Computed values

| Formula | System | Method | Remark | Co-adsorption energy of both molecules before reaction (negative if bound) [eV] | Reaction energy (from the separated reactants to the separated products) [eV] | Reaction energy (from the separated reactants to the adsorbed products, before desorption) [eV] | Desorption energy of the gaseous product [eV] |
|---|---|---|---|---|---|---|---|
| OH-covered amorphous SiO2 (4.1 nm⁻²) | etch step (*O)2SiF2 + HF(g) + NH3(g) → (*O)SiF3 + *OH + NH3(g) (HF breaking the Si-O back bond, with NH3 as the proton's relay; once the site has reacted with 1 HF), four-coordinate silicon site, initial bond distances 1.57 and 1.58 Å to fluorine, 1.59 and 1.61 Å to oxygen, 1.45 nm² cell | ωB97M-V//r²SCAN+rVV10 with a CCSD(T) cluster correction | not checked against measurements; one patch of a glass that a learned potential made; one site of one small amorphous model; the surface is metastable, as it has a lower form | -1.56 | -0.57 | -1.10 | 0.53 |